SnGe₄Si₉ (R3m), neutral silicon vacancy (V_Si) (site 5 of 9), cell size N_atoms = 42
functional: r2SCAN+rVV10
N(E) within ~0.4 eV of E_F: 0.135 states/eV per atom

YScAgCu (P4mm), (110) surface, 9.5 Å film
functional: r2SCAN
N(E) within ~0.2 eV of E_F: 0.819 states/eV per atom

LaScCu₄(10-10) surface (P6/mmm), film 7.3 angstroms in thickness
functional: r2SCAN
surface energy σ: 1.37 J/m²

Ca₃Cu₃Zn₈ (C2/m), gallium-for-zinc substitution (Ga_Zn) (5-fold site), 1 in every 16 substituted
functional: HSE06
ΔE_sub: -0.35 eV